First-principles data

r²SCAN gives F7Hg3K [C2/m, #12] a formation energy of -1.8 eV per atom. r²SCAN+rVV10 predicts that Bi3TeY4 [I4/mmm, #139] has a formation energy of -1.3 eV per atom. r²SCAN+rVV10 gives TlHgSbTe3 [Cmc21] a formation energy of -0.2 eV per atom. r²SCAN gives AlGe2In3La3 [P-62m, #189] a formation energy of -0.7 eV per atom. r²SCAN gives H8Li6Pd [Fm-3m, #225] a formation energy of -0.4 eV per atom. r²SCAN predicts that TaNiRhPt [I-4m2] has a formation energy of -0.6 eV per atom. r²SCAN gives Ba2Ge2Si [C2/m] a formation energy of -0.6 eV per atom. r²SCAN predicts that As3O2Sc4Sr2 [I4/mmm, #139] has a formation energy of -2.1 eV per atom. r²SCAN+rVV10 gives Cl5CuK2Mg [Cmc21, #36] a formation energy of -1.9 eV per atom. r²SCAN predicts that Al5Ni2Sc [I4/mmm, #139] has a formation energy of -0.6 eV per atom. r²SCAN gives CaCs2O12P4 [I-4, #82] a formation energy of -2.6 eV per atom. r²SCAN predicts that LaZn3 [Pmmn] has a formation energy of -0.3 eV per atom.